Calculations on LaBiO4 (I4_1/a, No. 88) with r²SCAN yield an electron effective mass in the ab plane of 0.51 m₀ and a m_e* along c of 0.55 m₀.

With r2SCAN+rVV10, we obtain for C7H14O6P2 (C2/c, No. 15) a formation enthalpy of -0.7 eV/atom.

Calculations on Ca5Ta4O15 (P-3m1) with r²SCAN yield a spin-orbit-corrected cohesive energy E_coh of 6.70 eV/atom.

Calculations on Rh2Au2Zn3 (R-3m) with r²SCAN yield an ε_2^inter(0.5 eV) of 32, an ε_2^inter(0.75 eV) of 28, an ε_2^inter(1 eV) of 26, an ε_2^inter(1.25 eV) of 30, an ε_2^inter(1.5 eV) of 28 and an ε_2^inter(2 eV) of 21.

Calculations on MnAu2Zn2 (C2/m, No. 12) with r²SCAN yield a worst-axis resistivity scaling figure of merit ρ_0 × λ of 23.5 ×10⁻¹⁶ Ω m².

Calculations on LaMg4Pd (Pmma, No. 51) with r²SCAN yield a width of the photon-energy range with hyperbolic dispersion of 0.00 eV and a mean ε2 over 800–2500 nm (interband only, no Drude term) of 42.

Calculations on Ca3SnSe4 (Cmmm) with r²SCAN yield a r2SCAN gap without SOC of 1.98 eV.

With r2SCAN+rVV10, we obtain for Ba3Ge4As6 (P2_1/m, No. 11) an avg. Bader vol. (Ba) of 27.9 Å^3, an avg. Bader vol. (Ge) of 19.7 Å^3 and an avg. Bader vol. (As) of 32.1 Å^3.